Calculated properties

| Crystal | Symmetry | Case | Method | Remark | Result |
|---|---|---|---|---|---|
| YAl12 | Fm-3m | - | PET-MAD-S 1.6 (machine-learned potential) | - | bulk modulus K 53 GPa |
| N2PbSiTi4 | P-6m2, no. 187 | - | PET-OMat-S (machine-learned potential) | - | bulk modulus K 148 GPa |
| La3Sb2Te | P-3m1, no. 164 | - | r2SCAN | - | density 6.229 g/cm3; mean nearest-neighbour distance 3.244 Å; cell length a 4.629 Å; c 11.32 Å; La-site bond length averaged over the 6 nearest neighbours 3.272 Å |
| Co3Ni4RuSi4 | Pm, no. 6 | - | HSE06 | - | near-E_F spin polarization 0.15 %; maximum spin magnetic moment on a single atom 1.655 μB |
| Co3Ni | P63/mmc, no. 194 | -2.4% uniaxial strain along [1-100] | PBEsol | - | cell length a 4.828 Å; c 3.983 Å; density 9.561 g/cm3; mean nearest-neighbour distance 2.405 Å; shortest Ni–X distance (X in the first shell) 2.412 Å; maximum first-shell Ni–neighbour separation r_max 2.478 Å |
| AsBiLi6 | P-6m2, no. 187 | - | WC | - | elastic constant C33 76.70 GPa; elastic constant C44 15.88 GPa; Poisson's ratio from the Hill-averaged bulk and shear moduli 0.183; longitudinal sound velocity v_l (polycrystalline) 4.062 km/s; transverse wave speed c_T in a polycrystalline solid 2.531 km/s; Debye characteristic temperature from elastic data 312.7 K |
| Ba3Ga4Ge2 | C2/m, no. 12 | +1.5% biaxial strain in the (001) plane | WC | - | electronic density of states near the Fermi level (within about 0.2 eV) 0.421 states/eV per atom |
| CGaIr3 | Pm-3m, no. 221 | - | r²SCAN+rVV10 | - | ΔE_f 0.4 eV/atom |
| Ag2GaLa4Zn | R-3m, no. 166 | - | SevenNet-l3i5 (machine-learned potential) | without LO-TO splitting | highest Γ-point phonon frequency 97 cm⁻¹ |
| Cl4Na2Sn | Cmmm, no. 65 | - | PET-OMat-S (machine-learned potential) | - | volume per atom 28 Å³ per atom |
| BaHg2P2 | P-3m1, no. 164 | - | PET-MAD-S 1.6 (machine-learned potential) | without LO-TO splitting | highest Γ-point phonon frequency 210 cm⁻¹ |
| CaCoGe | P4/nmm | at 3 GPa | r2SCAN | - | cell length a 3.999 Å; c 6.707 Å; density 5.316 g/cm3; mean nearest-neighbour distance 2.560 Å; shortest Ge–X distance (X in the first shell) 2.365 Å; maximum first-shell Ge–neighbour separation r_max 2.365 Å |
| Mn2AgAl3 | P4/mmm | -3% uniaxial strain along [001] | PBEsol | - | ⟨ε_⊥⟩ 1.069 % |
| La2O7Si2 | C2/m, no. 12 | - | PBEsol+SOC | doubtful | hole conductivity effective mass (directional harmonic mean) 1.272 m_e |
| BiAs7O12 | P1 | - | PBEsol+D3 | doubtful | hole conductivity effective mass (directional harmonic mean) 2.382 m_e |
| ordered RhAl1.5In1.5 | Pmc21, no. 26 | at 4 GPa | r2SCAN | - | maximum first-shell In–neighbour separation r_max 3.386 Å; ΔV/V -3.514 % |
| Pt2S3Se3Zr | P3m1, no. 156 | - | LDA | - | theoretical band gap 0.4 eV |
| C11H24Cl6In2Te2 | P-1, no. 2 | - | r²SCAN+rVV10 | doubtful: it includes the strain energy of another functional's geometry | ΔE_f -0.4 eV/atom |
| Al4CuNiRh2 | Amm2, no. 38 | at 10 GPa | SevenNet-l3i5 (machine-learned potential) | - | volume per atom 12 Å³ per atom |
| C12H12Br4CuN2 | P-1 | at 8 GPa | r²SCAN+D3(BJ) | - | maximum first-shell Cu–neighbour separation r_max 2.427 Å; ΔV/V -21.32 % |
| HfNbO6Pb2 | Fm-3m, no. 225 | - | LDA | without LO-TO splitting | highest Γ-point phonon frequency 830 cm⁻¹ |
| ordered PtSe0.125S0.875 | P1, no. 1 | -1.6% uniaxial strain along [010] | HSE06 | - | theoretical band gap 1.1 eV |
| ordered MgZr0.5Ti0.5O3 | R3, no. 146 | +1% biaxial strain in the (11-20) plane | PBEsol | - | volume per atom 11 Å³ per atom |
| ClN3 | Cmc21, no. 36 | at 1 GPa | rev-vdW-DF2 | - | volume per atom 16 Å³ per atom |